Calculated properties

Os on Si's site in alpha-quartz SiO2 (P3221) (charge +1, spin 1/2, about C2 symmetry, nucleus: Os with 4 O at 1.80 to 1.83 Å, part of the defect and with the most spin) was studied in PBEsol on HSE06 geometries (remark: transition-metal guests' couplings missed their lab check; the orbital term is left out, and may be large; the isotropic part lacks core polarization), where its ¹⁸⁹Os anisotropic hyperfine parameter b (A∥ = a + 2b) equals -73.3 MHz.